DFT results

Task: estimate the DFT-r2SCAN result for triclinic AgPb$_{16}$Zr$_{12}$Ti$_{3}$O$_{48}$ (P1, No. 1).
Answer: bulk modulus 97 GPa

Task: estimate the DFT-r2SCAN result for rhombohedral Dy$_{2}$AuZn$_{16}$ (R3m, No. 160).
Answer: bulk modulus 99 GPa

Task: estimate the r²SCAN+U result for rhombohedral NiHfF$_{6}$ (R-3, No. 148).
Answer: bulk modulus 15 GPa

Task: estimate the DFT-r2SCAN result for cubic YZr$_{26}$P$_{27}$ (Fm-3m, No. 225).
Answer: bulk modulus 139 GPa

Task: estimate the r²SCAN+rVV10 result for chalcopyrite AgAlTe$_{2}$.
Answer: bulk modulus 50 GPa

Task: estimate the DFT-r2SCAN result for monoclinic In$_{3}$Ga$_{5}$O$_{12}$ (Cm, No. 8).
Answer: bulk modulus 159 GPa

Task: estimate the DFT-r2SCAN result for rhombohedral K$_{4}$MgBr$_{6}$ (R-3c, No. 167).
Answer: bulk modulus 16 GPa

Task: estimate the DFT-r2SCAN result for Hf3PtN (Cmcm).
Answer: bulk modulus 196 GPa

Task: estimate the r²SCAN+rVV10 result for cubic FeTeSe (P2$_{1}$3, No. 198).
Answer: bulk modulus 113 GPa

Task: estimate the DFT-r2SCAN result for hexagonal LaNbSi$_{3}$ (P6$_{3}$/mmc, No. 194).
Answer: bulk modulus 120 GPa

Task: estimate the r²SCAN+rVV10 result for wurtz-stannite Li$_{2}$CdSnS$_{4}$.
Answer: bulk modulus 42 GPa

Task: estimate the DFT-r2SCAN result for orthorhombic FeCoSi (Pnma, No. 62).
Answer: bulk modulus 187 GPa

Task: estimate the r²SCAN+rVV10 result for orthorhombic CuRuO$_{4}$ (Cmmm, No. 65).
Answer: bulk modulus 211 GPa

Q: What does DFT-r2SCAN give for SrZnO2 (Pnma)?
A: The bulk modulus is 104 GPa.

Task: estimate the DFT-r2SCAN result for Mn2VSi (Fm-3m).
Answer: bulk modulus 255 GPa

Q: What does DFT-r2SCAN give for orthorhombic RbHf$_{2}$Se$_{6}$ (Immm, No. 71)?
A: The bulk modulus is 49 GPa.

Q: What does DFT-r2SCAN give for orthorhombic Ta$_{6}$Cr$_{3}$Co$_{3}$C$_{2}$ (Imm2, No. 44)?
A: The bulk modulus is 223 GPa.

Task: estimate the r²SCAN+rVV10 result for tetragonal Rb$_{2}$HgSnSe$_{4}$ (I-42m, No. 121).
Answer: bulk modulus 24 GPa

Task: estimate the r²SCAN+D4 result for orthorhombic AsPO$_{4}$ (Pnma, No. 62).
Answer: bulk modulus 41 GPa

Q: What does r²SCAN+rVV10 give for hexagonal SrCu$_{2}$Ga$_{3}$ (P6/mmm, No. 191)?
A: The bulk modulus is 83 GPa.

Task: estimate the DFT-r2SCAN result for orthorhombic Sm$_{2}$Ru (Pnma, No. 62).
Answer: bulk modulus 68 GPa

Q: What does r²SCAN+U+rVV10 give for monoclinic K$_{3}$MoCl$_{6}$ (P2$_{1}$/c, No. 14)?
A: The bulk modulus is 22 GPa.

Task: estimate the r²SCAN+rVV10 result for orthorhombic AgPSe (Pnma, No. 62).
Answer: bulk modulus 56 GPa

Task: estimate the DFT-r2SCAN result for hexagonal BaTiO$_{3}$.
Answer: bulk modulus 156 GPa
When BaTiO3 (P4mm) is measured, the bulk modulus is 174 GPa.